DFT results

1. Li2Cu5Si4O14 (P-1): Boltzmann equation in r²SCAN+U (remark: without scattering by spins) lattice thermal conductivity anisotropy κ_max/κ_min at 300 K (r2SCAN+U, BTE) 2.75, minimum over directions of the lattice thermal conductivity κ_l at 300 K from Boltzmann transport using r2SCAN with a Hubbard U correction 2.18 W/(m·K), average lattice thermal conductivity at 300 K (r2SCAN+U) 4.36 W/(m·K)
2. Mg2CdSe3 (magnesium cadmium selenide) (#9): ensemble Monte Carlo (on r²SCAN's valleys corrected by HSE06) electron v_avg from x = 0 to 50 nm under an applied field of 100 kV/cm 2.17 10⁷ cm/s, v_drift (electrons, F = 100 kV/cm) 1.45 10⁷ cm/s